We ran HSE06 hybrid DFT on Na2Li2PbSb2 (#166) and found that its average volume per atom is 25.7 Å^3/atom.
When Cu6Al (R-3m) is calculated with r2SCAN+D3(BJ)-ATM, the average DOS within approximately ±0.2 eV of the Fermi level is 0.296 states/eV per atom.